Simulation summary

Compound; Space group; measured; Method; Zero-frequency electronic refractive index; High-frequency dielectric constant; Refractive index at 589 nm; Zero-frequency electronic birefringence Δn(0); Δn at 589 nm; Abbe no.
burnt lime; Cmcm, no. 63; "CaO (Fm-3m): refractive index = 1.804 (extrapolated to infinite wavelength); CaO (rock-salt, Fm-3m): electronic permittivity = 3.3"; r2SCAN shifted to the HSE06 gap; 1.80; 3.24; 1.83; 0.013; 0.014; 37